According to PBEsol + a Boltzmann size-effect model, rock-salt YS (Fm-3m) (averaged over orientations, single crystal with fully diffuse surfaces) (remark: not checked against measurements; its bulk resistivity comes from a calculation that missed its lab check) has a ρ(295 K) of a square wire, w = h = 5 nm of 37.6 μΩ-cm, a ρ(295 K) of a square wire, w = h = 10 nm of 27.5 μΩ-cm, a ρ(295 K) of a square wire, w = h = 20 nm of 22.6 μΩ-cm and a ρ(295 K) of a square wire, w = h = 50 nm of 20.0 μΩ-cm.